Simulation summary

When aluminum-on-niobium-site plus niobium monovacancy pair in niobium trialuminide (I4/mmm) (tetragonal D0_22-ordered, space group I4/mmm (No. 139)) is calculated with r²SCAN + transition-state theory with r²SCAN vibrations (remark: this method missed its lab check on diffusion in compounds), the log10 D_defect (cm²/s) at 300 °C, in-plane (⊥ c) is -42.9.

We ran RPBE + transition-state theory with r²SCAN vibrations on V_Al–V_Lu complex in Al3Lu (Pm-3m) (remark: the same calculation in r2SCAN missed its lab check on diffusion in compounds; a lower path may exist) and found that its lg D of the migrating defect, D in cm² s⁻¹, 300 °C is -16.4.

When the Si vacancy on Mo/Si-terminated A15 Mo3Si(100) (non-reconstructed surface, lowest-γ termination) is calculated with r²SCAN + transition-state theory with r²SCAN vibrations (remark: this method missed its lab check on pure metals' adatoms; a lower path may exist), the log10 of the defect diffusion coefficient in cm²/s at 300 °C along the faster of two orthogonal surface directions is -23.4, the log10 of the surface mass-transport diffusivity δD (cm³/s) at 100 °C along the faster of two perpendicular surface axes of the stoichiometric crystal is -82.8, the log10 of the surface mass-transport diffusivity δD (cm³/s) at 300 °C along the faster of two perpendicular surface axes of the stoichiometric crystal is -56.3 and the log10 of the surface mass-transport diffusivity δD (cm³/s) at 400 °C along the faster of two perpendicular surface axes of the stoichiometric crystal is -48.9.

We ran RPBE + transition-state theory with r²SCAN vibrations on a single Ta vacancy at the mixed Si/Ta-terminated Ta2Si(101) surface (CuAl2 type) (non-reconstructed surface, lowest-γ termination) (remark: the same calculation in r2SCAN missed its lab check on pure metals' adatoms; uses lower magnetic states in which it wasn't relaxed; this ideal face wouldn't be stable in equilibrium) and found that its decimal logarithm of the defect diffusivity in cm²/s for surface migration along [-1-11] at 300 °C is -22.8.

We ran RPBE + transition-state theory with r²SCAN vibrations on interstitial Al in LiAl (Fd-3m) (remark: the same calculation in r2SCAN missed its lab check on diffusion in compounds; its lowest form is Al on Li's site plus Li interstitial) and found that its lg D of the migrating defect, D in cm² s⁻¹, 300 °C is -4.0.

When the Al vacancy on Al/Cu-terminated θ-CuAl2(101) (top atoms shifted to the lowest form found in the cut's own cell) is calculated with r²SCAN + transition-state theory with r²SCAN vibrations (remark: this method missed its lab check on pure metals' adatoms; its lowest form is Al vacancy plus Al on Cu's site plus Cu on Al's site; this form of the face wouldn't be stable in equilibrium; the path runs obliquely to this direction), the decimal logarithm of the defect diffusivity in cm²/s for surface migration along [-1-11] at 300 °C is -8.6.

We ran PBEsol + transition-state theory with r²SCAN vibrations on the Si adatom on Hf/Si-terminated CuAl2-type Hf2Si(101) (ideal cut, lowest-energy termination) (remark: the same calculation in r2SCAN missed its lab check on pure metals' adatoms; this ideal face wouldn't be stable in equilibrium) and found that its decimal logarithm of the defect diffusivity in cm²/s for surface migration along [-1-11] at 300 °C is -23.2.

We ran RPBE + transition-state theory with r²SCAN vibrations on the silicon vacancy defect on the (10-10) surface (Si termination) of C40-structured NbSi2 (most stable rearrangement of the surface atoms found with 1×1 periodicity) (remark: the same calculation in r2SCAN missed its lab check on pure metals' adatoms) and found that its log10 of the defect diffusivity perpendicular to [010] in cm²/s at 300 °C is -19.7, its base-10 logarithm of the surface mass-transport coefficient δD in cm³ s⁻¹ across [010] at 100 °C, stoichiometric material is -42.4, its base-10 logarithm of the surface mass-transport coefficient δD in cm³ s⁻¹ across [010] at 300 °C, stoichiometric material is -30.7 and its base-10 logarithm of the surface mass-transport coefficient δD in cm³ s⁻¹ across [010] at 400 °C, stoichiometric material is -27.4.

When cobalt-on-silicon-site plus silicon monovacancy pair in cobalt disilicide (Fm-3m) is calculated with PBEsol + transition-state theory with r²SCAN vibrations (remark: the same calculation in r2SCAN missed its lab check on diffusion in compounds; its lowest form is 2 × Si vacancy plus Co interstitial; the vibrations may not be converged with the k-points; a lower path may exist), the lg D of the migrating defect, D in cm² s⁻¹, 300 °C is -19.5.

We ran r²SCAN + transition-state theory with r²SCAN vibrations on the Ti vacancy on Si-terminated C49 TiSi2(021) (surface reconstruction not considered) (remark: this method missed its lab check on pure metals' adatoms; its lowest form is Si vacancy plus Ti vacancy plus Si adatom; a lower path may exist; another, rearranged cut of this plane is lower; this ideal face wouldn't be stable in equilibrium) and found that its log10 of the defect diffusivity perpendicular to [100] in cm²/s at 300 °C is -27.3, its base-10 logarithm of the surface mass-transport coefficient δD in cm³ s⁻¹ across [100] at 100 °C, stoichiometric material is -58.6, its base-10 logarithm of the surface mass-transport coefficient δD in cm³ s⁻¹ across [100] at 300 °C, stoichiometric material is -40.8 and its base-10 logarithm of the surface mass-transport coefficient δD in cm³ s⁻¹ across [100] at 400 °C, stoichiometric material is -35.8.

When an adsorbed Al atom on the Al termination of D0_22-ordered Al3Hf(112) (most stable rearrangement of the surface atoms found with 1×1 periodicity) is calculated with RPBE + transition-state theory with r²SCAN vibrations (remark: the same calculation in r2SCAN missed its lab check on pure metals' adatoms; uses lower magnetic states in which it wasn't relaxed), the log10 of the defect diffusivity perpendicular to [11-1] in cm²/s at 300 °C is -8.0, the base-10 logarithm of the surface mass-transport coefficient δD in cm³ s⁻¹ across [11-1] at 100 °C, stoichiometric material is -25.0, the base-10 logarithm of the surface mass-transport coefficient δD in cm³ s⁻¹ across [11-1] at 300 °C, stoichiometric material is -19.4 and the base-10 logarithm of the surface mass-transport coefficient δD in cm³ s⁻¹ across [11-1] at 400 °C, stoichiometric material is -17.8.

We ran RPBE + transition-state theory with r²SCAN vibrations on a native Si interstitial in pentatungsten trisilicide (I4/mcm) (remark: the same calculation in r2SCAN missed its lab check on diffusion in compounds) and found that its log10 D_defect (cm²/s) at 300 °C, in-plane (⊥ c) is -11.7.

When the Al vacancy on Al/Lu-terminated C15 Al2Lu(110) (non-reconstructed surface, lowest-γ termination) is calculated with RPBE + transition-state theory with r²SCAN vibrations (remark: the same calculation in r2SCAN missed its lab check on pure metals' adatoms; its lowest form is Al vacancy plus Al on Lu's site plus Lu on Al's site; this ideal face wouldn't be stable in equilibrium), the decimal logarithm of the defect diffusivity in cm²/s for surface migration along [-110] at 300 °C is -10.2, the log10(δD_s / cm³ s⁻¹) at 100 °C along [-110], stoichiometric crystal is -30.0, the log10(δD_s / cm³ s⁻¹) at 300 °C along [-110], stoichiometric crystal is -22.7 and the log10(δD_s / cm³ s⁻¹) at 400 °C along [-110], stoichiometric crystal is -20.7.

When the calcium adatom on the calcium-terminated (311) face of C15-phase Al2Ca (non-reconstructed surface, lowest-γ termination) is calculated with RPBE + transition-state theory with r²SCAN vibrations (remark: the same calculation in r2SCAN missed its lab check on pure metals' adatoms; this ideal face wouldn't be stable in equilibrium), the decimal logarithm of the defect diffusivity in cm²/s for surface migration along [0-11] at 300 °C is -8.8, the log10(δD_s / cm³ s⁻¹) at 100 °C along [0-11], stoichiometric crystal is -23.2, the log10(δD_s / cm³ s⁻¹) at 300 °C along [0-11], stoichiometric crystal is -18.1 and the log10(δD_s / cm³ s⁻¹) at 400 °C along [0-11], stoichiometric crystal is -16.6.

We ran RPBE + transition-state theory with r²SCAN vibrations on nickel-on-aluminum-site plus aluminum monovacancy pair in Ni5Al3 (Cmmm) (a < b setting) (remark: the same calculation in r2SCAN missed its lab check on diffusion in compounds; a lower form of the defect may exist) and found that its lg D of the migrating defect in the [001] direction (c axis), D in cm² s⁻¹, 300 °C is -13.8.

When interstitial Pd in Pd2Al3 (P-3m1) is calculated with PBEsol + transition-state theory with r²SCAN vibrations (remark: the same calculation in r2SCAN missed its lab check on diffusion in compounds; a lower path may exist), the lg D of the migrating defect in the [001] direction (c axis), D in cm² s⁻¹, 300 °C is -40.2.

We ran r²SCAN + transition-state theory with r²SCAN vibrations on interstitial V in VSi2 (P6222) (remark: this method missed its lab check on diffusion in compounds) and found that its lg D of the migrating defect in the [001] direction (c axis), D in cm² s⁻¹, 300 °C is -12.6.

When a single Ta atom adsorbed on the (11-20) surface (Si/Ta termination) of C40-structured TaSi2 (non-reconstructed surface, lowest-γ termination) is calculated with PBEsol + transition-state theory with r²SCAN vibrations (remark: the same calculation in r2SCAN missed its lab check on pure metals' adatoms; a lower path may exist; this ideal face wouldn't be stable in equilibrium), the decimal logarithm of the defect diffusivity in cm²/s for surface migration along [001] at 300 °C is -33.3, the log10(δD_s / cm³ s⁻¹) at 100 °C along [001], stoichiometric crystal is -72.0, the log10(δD_s / cm³ s⁻¹) at 300 °C along [001], stoichiometric crystal is -50.1 and the log10(δD_s / cm³ s⁻¹) at 400 °C along [001], stoichiometric crystal is -44.1.

We ran PBEsol + transition-state theory with r²SCAN vibrations on V_Lu–V_Si complex in lutetium monosilicide (Cmcm) (remark: the same calculation in r2SCAN missed its lab check on diffusion in compounds; a lower path may exist) and found that its log10 of the defect diffusion coefficient along the b axis in cm²/s at 300 °C is -18.5.

We ran r²SCAN + transition-state theory with r²SCAN vibrations on hafnium-on-silicon-site plus silicon monovacancy pair in hafnium disilicide (Cmcm) (remark: this method missed its lab check on diffusion in compounds) and found that its log10 of the defect diffusion coefficient along the b axis in cm²/s at 300 °C is -21.5.

We ran RPBE + transition-state theory with r²SCAN vibrations on a native Ca interstitial in calcium disilicide (R-3m) (remark: the same calculation in r2SCAN missed its lab check on diffusion in compounds; a lower path may exist) and found that its lg D of the migrating defect in the [001] direction (c axis), D in cm² s⁻¹, 300 °C is -18.8.

When the W adatom on bcc W(321) (ideal cut) is calculated with PBEsol + transition-state theory with r²SCAN vibrations (remark: the same calculation in r2SCAN missed its lab check), the decimal logarithm of the defect diffusivity in cm²/s for surface migration along [-111] at 300 °C is -10.6, the log10 of the surface diffusion coefficient for mass transport times layer thickness, δD_s in cm³/s, along [-111] at 100 °C is -33.3, the log10 of the surface diffusion coefficient for mass transport times layer thickness, δD_s in cm³/s, along [-111] at 300 °C is -25.1 and the log10 of the surface diffusion coefficient for mass transport times layer thickness, δD_s in cm³/s, along [-111] at 400 °C is -22.9.

We ran RPBE + transition-state theory with r²SCAN vibrations on a native Au interstitial in purple plague (Fm-3m) (remark: the same calculation in r2SCAN missed its lab check on diffusion in compounds) and found that its lg D of the migrating defect, D in cm² s⁻¹, 300 °C is -11.2.

When aluminum-on-zirconium-site plus zirconium monovacancy pair in ZrAl (Cmcm) is calculated with r²SCAN + transition-state theory with r²SCAN vibrations (remark: this method missed its lab check on diffusion in compounds; its lowest form is Al vacancy plus 2 × Al on Zr's site; uses lower magnetic states in which it wasn't relaxed), the log10 of the defect diffusion coefficient along the a axis in cm²/s at 300 °C is -18.4.